DFT results

At the DFT-HSE06 level, Ca6Se3Te2S (space group C2/m) (remark: doubtful: it includes the strain energy of another functional's geometry) shows a mixing energy relative to Ca2SeTe and Ca2SeS in the R-3m structure of 18.55 meV per atom.